First-principles data

According to ωB97M-V//ωB97X-D3(BJ), the gas-phase dissociation TMDSO → CH3SiHOSiH(CH3)2 + CH3 (parent molecule: 1,1,3,3-tetramethyldisiloxane) (remark: not checked against measurements) has an energy required to break the bond at T = 0 K of 4.04 eV.
According to r2SCAN, an O atom (neighbours Ga at 1.86 Å (which has 4 O), In at 2.10 Å (5 O), In at 2.11 Å (4 O); 3.51 Å from the defect) at an O vacancy (charge +1; the missing O was bonded to 1 In, 1 Ga and 2 Zn; nearest metals Zn at 1.8 Å, In at 2.0 Å, Zn at 2.3 Å, Ga at 2.5 Å and Zn at 3.2 Å) in amorphous indium gallium zinc oxide with an atomic ratio of In:Ga:Zn = 1:1:2 (remark: not checked against measurements; a learned potential made the glass; it may ionize in a larger cell; this form is never the stable one in HSE06) has a ¹⁷O isotropic hyperfine coupling constant of -66.9 MHz, a principal ¹⁷O HFCC (smallest in magnitude) of -58.4 MHz, an intermediate-magnitude principal value of the ¹⁷O hyperfine tensor of -58.6 MHz and a principal value of A(¹⁷O) with the largest magnitude of -83.5 MHz.
According to transition-state theory on ωB97M-V//PBE0-D3(BJ), the gas-phase reaction SnCl3(NEt2) → SnHCl3 + EtN=CHMe (remark: not checked against measurements) has a log10 of the HPL rate constant k∞ in s⁻¹ at 200 °C of -11.8, a log10 of the HPL rate constant k∞ in s⁻¹ at 300 °C of -7.4 and a log10 of the HPL rate constant k∞ in s⁻¹ at 400 °C of -4.3.
At the r²SCAN + T-matrix and Boltzmann transport level, B on the N site in β-Si3N4 (N(2c) site on the threefold axis, neutral, off-center B, defect concentration 1 × 10²⁰ cm⁻³, directionally averaged) (remark: this method missed its lab check; this method makes the pure crystal's conductivity far too high) shows a lattice thermal conductivity (T = 300 K, boundary mean free path Λ_b = 20 nm) of 19.7 W/(m K), a lattice thermal conductivity (T = 300 K, boundary mean free path Λ_b = 100 nm) of 42.8 W/(m K) and a lattice thermal conductivity (T = 300 K, boundary mean free path Λ_b = 1000 nm) of 85.7 W/(m K).